{"compound": "Al4P3As", "space_group": "R3m", "method": "MACE-MPA-0 (machine-learned potential)", "ΔE_f [eV atom⁻¹]": -0.59}
{"compound": "ordered W0.25Mo0.75S2", "space_group": "Cm", "method": "r2SCAN+rVV10", "remark": "doubtful: it includes the strain energy of another functional's geometry", "ΔE_f [eV atom⁻¹]": -1.04}